{"formula": "Au8Pd4Ba", "sg": "No. 139", "xc": "r2SCAN", "closest Pd–Au contact distance [angstrom]": 2.73, "closest Ba–Au contact distance [angstrom]": 3.23}